When Ta2Ni21B6 (Fm-3m) is calculated with r2SCAN, the optical reflectivity R at 450 nm is 52 %, the optical reflectivity R at 550 nm is 56 %, the optical reflectivity R at 633 nm is 57 % and the optical reflectivity R at 650 nm is 56 %.
We ran r2SCAN on MgPtO3 (R3c) and found that its in-plane electron effective mass m*ab is 1.5 m_0 and its electron mass parallel to the c-axis is 2.7 m_0.
We ran r²SCAN+U on MnIn2VCl6 (P-1) and found that its electron density-of-states effective mass is 0.68 m_0, its conduction-band effective DOS at 300 K is 1.4e+19 cm^-3, its E(next same-spin CB) − E(lowest CB) is 0.14 eV, its energy distance to the bottom of the conduction band of opposite spin is 0.18 eV, its effective mass of a hole (m*h) is 4.3 m_0 and its effective hole mass for density of states calculations is 4.7 m_0.
When KAgMgS2 (P2/c) is calculated with r²SCAN+rVV10, the mean Bader effective charge QB of K is 0.85 e, the mean Bader effective charge QB of Ag is 0.19 e, the mean Bader effective charge QB of Mg is 1.66 e and the mean Bader effective charge QB of S is -1.35 e.
We ran r²SCAN+rVV10 on SrCa4Te5 (I4/mmm) and found that its electron density-of-states effective mass is 0.85 m_0, its conduction-band effective DOS at 300 K is 2e+19 cm^-3, its E_CB2 − E_CB1 is 0.08 eV, its effective mass of a hole (m*h) is 0.62 m_0, its effective hole mass for density of states calculations is 1.1 m_0 and its valence-band effective DOS at 300 K is 2.8e+19 cm^-3.
We ran r2SCAN on Ca2Pt4CuAl3 (P-4m2) and found that its V/N is 18 Å^3/atom.
We ran r2SCAN on Pd9InAl2 (P4/mmm) and found that its ε1 at 633 nm is -3.4 and its dielectric loss factor ε″ at 633 nm wavelength is 33.
We ran r2SCAN on CaPdAu2Ga4 (R-3m) and found that its Fermi-level density of states g(EF) in the presence of SOC is 0.38 per eV per atom.